According to PBE0@PBE, the cesium rubidium fluoride Cs₃RbF₄ [Cmmm] (-0.75% axial strain in the [100] direction) has a computed min. direct gap of 8.019 eV.
At the GGA-PBEsol level, the vanadium ruthenium cobalt silicide V₂RuCoSi₂ [R3̄m] ((0001) plane strained biaxially by -1%) shows a computed band gap of 0.00 eV.